Computed values

crystal, symmetry, system, functional, remark, result
Ti2Ru4PtAl3, R3m, "neutral Pt-on-Ru antisite defect (site 2 of 4), 30-atom simulation cell", DFT-PBEsol, -, density of electronic states g(E) within roughly 0.4 eV on either side of the Fermi level 0.242 states/eV per atom
TaRhNiZn (100) surface, I-4m2, film thickness 7.7 Å, hybrid DFT (HSE06), -, theoretical band gap Eg 0.00 eV
Sc2NiAl4Ge2 (001) surface, I4/mmm, film thickness 9.3 Å, hybrid DFT (HSE06), -, density of electronic states g(E) within roughly 0.2 eV on either side of the Fermi level 0.454 states/eV per atom
B5P2AsBiSb, P1, -, DFT-PBEsol, -, bulk elastic modulus 130 GPa
potassium chromite (11-20) surface, P63/mmc, film thickness 6.1 Å, r2SCAN+rVV10, not the ground state, net spin moment 0.75 μ_B/atom
Ca3Zn2Ge4 (010) surface, C2/m, film thickness 6.3 Å, hybrid DFT (HSE06), -, density of electronic states g(E) within roughly 0.2 eV on either side of the Fermi level 0.402 states/eV per atom
CdHg4SeTe4, Imm2, -, DFT (LDA), doubtful: it includes the strain energy of another functional's geometry, heat of formation -0.18 eV atom⁻¹
Mg3MoN4, C2/m, -, hybrid DFT (HSE06), -, heat of formation -0.80 eV atom⁻¹